1. Ni1 Te1, free-standing 2D crystal, +2.4% biaxial strain in its plane: PET-OMat-S (machine-learned potential) strain energy 5.865 meV per atom, average in-plane stress σ2D (+ tensile, − compressive) 1.182 N/m
2. PX-phase PbTiO3, -1.5% biaxial strain in the (110) plane: DFT (PBE) strain energy 3.491 meV per atom, mean in-plane normal stress in the tension-positive convention -2.513 GPa